With ωB97M-V, we obtain for the gas-phase reaction TeI2 + NH3 → TeI(NH2) + HI a magnitude of the transition state's imaginary frequency of 455 cm-1, a N-H distance in the transition state (breaking bond) of 1.545 Å, a Te-I distance in the transition state (breaking bond) of 3.652 Å, a I-H distance in the transition state (forming bond) of 1.746 Å and a Te-N distance in the transition state (forming bond) of 2.046 Å.

Calculations on the gas-phase reaction Sc(OEt)3 + H2O → Sc(OH)(OEt)2 + EtOH with PBE0-D3(BJ) yield a magnitude of the transition state's imaginary frequency of 888 cm-1, a O-H distance in the transition state (breaking bond) of 1.202 Å, a Sc-O distance in the transition state (breaking bond) of 2.081 Å, a O-H distance in the transition state (forming bond) of 1.226 Å and a Sc-O distance in the transition state (forming bond) of 2.116 Å.

With PBE0-D3(BJ), we obtain for the gas-phase reaction Sr(OEt)2 → Sr(OH)(OEt) + C2H4 a magnitude of the transition state's imaginary frequency of 650 cm-1, a C-H distance in the transition state (breaking bond) of 1.697 Å, a O-C distance in the transition state (breaking bond) of 1.524 Å and a O-H distance in the transition state (forming bond) of 1.071 Å.

With PBE0-D3(BJ), we obtain for the gas-phase reaction Hf(iBu)4 → HfH(iBu)3 + Me2C=CH2 a magnitude of the transition state's imaginary frequency of 109 cm-1, a C-H distance in the transition state (breaking bond) of 2.043 Å, a Hf-C distance in the transition state (breaking bond) of 2.504 Å and a Hf-H distance in the transition state (forming bond) of 1.869 Å.

Calculations on the gas-phase reaction Zr(NMe2)3(NEtMe) → Zr(NHMe)(NMe2)3 + C2H4 with PBE0-D3(BJ) yield a magnitude of the transition state's imaginary frequency of 997 cm-1, a C-H distance in the transition state (breaking bond) of 1.698 Å, a N-C distance in the transition state (breaking bond) of 1.537 Å and a N-H distance in the transition state (forming bond) of 1.153 Å.

Calculations on the gas-phase reaction ZnCl(OiPr) → ZnHCl + Me2CO with PBE0-D3(BJ) yield a magnitude of the transition state's imaginary frequency of 647 cm-1, a C-H distance in the transition state (breaking bond) of 1.637 Å, a Zn-O distance in the transition state (breaking bond) of 1.965 Å and a Zn-H distance in the transition state (forming bond) of 1.651 Å.

Calculations on the gas-phase reaction Nb(OEt)5 + SiH4 → NbH(OEt)4 + SiH3(OEt) with PBE0-D3(BJ) yield a magnitude of the transition state's imaginary frequency of 173 cm-1, a Si-H distance in the transition state (breaking bond) of 1.606 Å, a Nb-O distance in the transition state (breaking bond) of 2.140 Å, a Nb-H distance in the transition state (forming bond) of 2.031 Å and a O-Si distance in the transition state (forming bond) of 1.863 Å.

With PBE0-D3(BJ), we obtain for the gas-phase reaction Al(CH3CH(CH2)CH3)2(iPr-amd) → AlH(CH3CH(CH2)CH3)(iPr-amd) + CH3C(CH2)CH3 (iPr-amd: N,N'-diisopropylacetamidinate) a magnitude of the transition state's imaginary frequency of 580 cm-1, a C-H distance in the transition state (breaking bond) of 1.654 Å, a Al-C distance in the transition state (breaking bond) of 2.224 Å and a Al-H distance in the transition state (forming bond) of 1.677 Å.

With PBE0-D3(BJ), we obtain for the gas-phase reaction GeCl3(OiPr) → GeHCl3 + Me2CO a magnitude of the transition state's imaginary frequency of 672 cm-1, a C-H distance in the transition state (breaking bond) of 1.543 Å, a Ge-O distance in the transition state (breaking bond) of 1.995 Å and a Ge-H distance in the transition state (forming bond) of 1.658 Å.

Calculations on the gas-phase reaction BMe2(NiPr2) → BMe2(NHiPr) + propene with PBE0-D3(BJ) yield a magnitude of the transition state's imaginary frequency of 2273 cm-1, a C-H distance in the transition state (breaking bond) of 1.373 Å, a N-C distance in the transition state (breaking bond) of 2.074 Å and a N-H distance in the transition state (forming bond) of 1.390 Å.

With PBE0-D3(BJ), we obtain for the gas-phase reaction BMe2(iPr) → BHMe2 + propene a magnitude of the transition state's imaginary frequency of 227 cm-1, a C-H distance in the transition state (breaking bond) of 1.863 Å, a B-C distance in the transition state (breaking bond) of 1.891 Å and a B-H distance in the transition state (forming bond) of 1.233 Å.

Calculations on the gas-phase reaction SiH3(NEtMe) → SiH3(NHMe) + C2H4 with PBE0-D3(BJ) yield a magnitude of the transition state's imaginary frequency of 951 cm-1, a C-H distance in the transition state (breaking bond) of 1.756 Å, a N-C distance in the transition state (breaking bond) of 1.598 Å and a N-H distance in the transition state (forming bond) of 1.128 Å.

With PBE0-D3(BJ), we obtain for the gas-phase reaction Al(NEt2)3 + NH3 → Al(NH2)(NEt2)2 + HNEt2 a magnitude of the transition state's imaginary frequency of 1314 cm-1, a N-H distance in the transition state (breaking bond) of 1.264 Å, a Al-N distance in the transition state (breaking bond) of 1.956 Å, a N-H distance in the transition state (forming bond) of 1.372 Å and a Al-N distance in the transition state (forming bond) of 1.949 Å.

With PBE0-D3(BJ), we obtain for the gas-phase reaction AsH2(OMe) → AsH + MeOH a magnitude of the transition state's imaginary frequency of 1500 cm-1, a As-H distance in the transition state (breaking bond) of 1.663 Å, a As-O distance in the transition state (breaking bond) of 2.015 Å and a O-H distance in the transition state (forming bond) of 1.266 Å.

With PBE0-D3(BJ), we obtain for the gas-phase reaction Al(C2H5)2I → AlH(C2H5)I + C2H4 a magnitude of the transition state's imaginary frequency of 645 cm-1, a C-H distance in the transition state (breaking bond) of 1.744 Å, a Al-C distance in the transition state (breaking bond) of 2.125 Å and a Al-H distance in the transition state (forming bond) of 1.658 Å.

Calculations on the gas-phase reaction Al(N(CH3)2)F2 → AlHF2 + CH3NCH2 with PBE0-D3(BJ) yield a magnitude of the transition state's imaginary frequency of 585 cm-1, a C-H distance in the transition state (breaking bond) of 1.748 Å, a Al-N distance in the transition state (breaking bond) of 1.922 Å and a Al-H distance in the transition state (forming bond) of 1.701 Å.

With PBE0-D3(BJ), we obtain for the gas-phase reaction WCl4 + H2 → WHCl3 + HCl a magnitude of the transition state's imaginary frequency of 453 cm-1, a H-H distance in the transition state (breaking bond) of 1.036 Å, a W-Cl distance in the transition state (breaking bond) of 2.545 Å, a Cl-H distance in the transition state (forming bond) of 1.609 Å and a W-H distance in the transition state (forming bond) of 1.770 Å.

With PBE0-D3(BJ), we obtain for the gas-phase reaction Zn(OEt)2 + H2O → Zn(OH)(OEt) + EtOH a magnitude of the transition state's imaginary frequency of 899 cm-1, a O-H distance in the transition state (breaking bond) of 1.203 Å, a Zn-O distance in the transition state (breaking bond) of 1.956 Å, a O-H distance in the transition state (forming bond) of 1.223 Å and a Zn-O distance in the transition state (forming bond) of 1.977 Å.

Calculations on the gas-phase reaction HfCl3(NMe2) → HfHCl3 + MeN=CH2 with PBE0-D3(BJ) yield a magnitude of the transition state's imaginary frequency of 205 cm-1, a C-H distance in the transition state (breaking bond) of 1.995 Å, a Hf-N distance in the transition state (breaking bond) of 2.308 Å and a Hf-H distance in the transition state (forming bond) of 1.880 Å.

Calculations on the gas-phase reaction HMe-amd → CH3NC(CH3)NCH2 + H2 (HMe-amd: N,N'-dimethylacetamidine) with PBE0-D3(BJ) yield a magnitude of the transition state's imaginary frequency of 1052 cm-1, a C-H distance in the transition state (breaking bond) of 1.705 Å, a N-H distance in the transition state (breaking bond) of 1.559 Å and a H-H distance in the transition state (forming bond) of 0.874 Å.

Calculations on the gas-phase reaction CH3N(CH3)CHO → HN(CH3)2 + CO with PBE0-D3(BJ) yield a magnitude of the transition state's imaginary frequency of 1862 cm-1, a C-H distance in the transition state (breaking bond) of 1.258 Å, a C-N distance in the transition state (breaking bond) of 1.683 Å and a N-H distance in the transition state (forming bond) of 1.329 Å.

Calculations on the gas-phase reaction OCHNCO → NHCO + CO with PBE0-D3(BJ) yield a magnitude of the transition state's imaginary frequency of 1394 cm-1, a C-H distance in the transition state (breaking bond) of 1.123 Å, a C-N distance in the transition state (breaking bond) of 2.073 Å and a N-H distance in the transition state (forming bond) of 1.569 Å.

Calculations on the gas-phase reaction SiClI3 → SiClI + I2 with ωB97M-V (remark: spin-contaminated) yield a magnitude of the transition state's imaginary frequency of 143 cm-1, a shortest Si-I distance in the transition state (breaking bond) of 2.610 Å, a longest Si-I distance in the transition state (breaking bond) of 3.107 Å and a I-I distance in the transition state (forming bond) of 3.21 Å.

Calculations on the gas-phase reaction Mo(NEtMe)5 → MoH(NEtMe)4 + MeN=CHMe with PBE0-D3(BJ) yield a magnitude of the transition state's imaginary frequency of 310 cm-1, a C-H distance in the transition state (breaking bond) of 1.797 Å, a Mo-N distance in the transition state (breaking bond) of 2.398 Å and a Mo-H distance in the transition state (forming bond) of 1.806 Å.